Calculated properties

1. GeSi7 (Pm), +2.4% uniaxial strain along [001]: r2SCAN longest Ge bond length in the first coordination shell 2.422 Å, mean transverse strain ε<sub>trans</sub> -0.403 %
2. monoclinic Sc<sub>2</sub>GeSiO<sub>7</sub> (Cm), (001) in-plane biaxial strain of -3%: PBEsol longest Ge bond length in the first coordination shell 1.764 Å, lattice strain perpendicular to the (001) planes 3.117 %
3. orthorhombic platinum nickel germanide PtNiGe<sub>2</sub> (Pmn2<sub>1</sub>), (001) in-plane biaxial strain of +1%: r2SCAN longest Ge bond length in the first coordination shell 2.597 Å, lattice strain perpendicular to the (001) planes -1.160 %
4. orthorhombic NiGe: LDA longest Ge bond length in the first coordination shell 2.461 Å
5. orthorhombic Si<sub>5</sub>Ge<sub>2</sub>CSn<sub>2</sub> (Imm2), under 1.5 GPa: PBEsol longest Ge bond length in the first coordination shell 2.419 Å, relative volume change -1.725 %
6. monoclinic ordered MgSn<sub>0.5</sub>Ge<sub>0.5</sub>O<sub>3</sub> (Cm), (100) in-plane biaxial strain of +0.8%: PBEsol longest Ge bond length in the first coordination shell 1.865 Å, lattice strain perpendicular to the (100) planes -0.811 %
7. monoclinic ordered Ge<sub>1.5</sub>Si<sub>1.5</sub>N<sub>4</sub> (C2), uniaxial strain ∥ [100]: -1%: PBE longest Ge bond length in the first coordination shell 1.881 Å, mean transverse strain ε<sub>trans</sub> 0.248 %
8. monoclinic GeSiN<sub>2</sub>O (P2<sub>1</sub>), (001) in-plane biaxial strain of -1.2%: PBEsol longest Ge bond length in the first coordination shell 1.831 Å, lattice strain perpendicular to the (001) planes 0.654 %
9. monoclinic ordered Ge<sub>0.25</sub>Si<sub>0.75</sub>O<sub>2</sub> (P2/m), (010) in-plane biaxial strain of -2%: PBEsol longest Ge bond length in the first coordination shell 1.878 Å, lattice strain perpendicular to the (010) planes 1.187 %
10. monoclinic ordered Sn<sub>0.5</sub>Ge<sub>0.5</sub>O<sub>2</sub> (P2<sub>1</sub>/c), (001) in-plane biaxial strain of -0.5%: PBEsol longest Ge bond length in the first coordination shell 1.944 Å, lattice strain perpendicular to the (001) planes 0.386 %
11. MnP-type PtGe (Pnma), (001) in-plane biaxial strain of -0.5%: PBEsol longest Ge bond length in the first coordination shell 2.649 Å, lattice strain perpendicular to the (001) planes 0.570 %
12. monoclinic ordered GeS<sub>0.25</sub>Se<sub>0.5</sub>Te<sub>0.25</sub> (Pm), uniaxial strain ∥ [100]: +3.6%: rev-vdW-DF2 longest Ge bond length in the first coordination shell 2.619 Å, mean transverse strain ε<sub>trans</sub> -1.063 %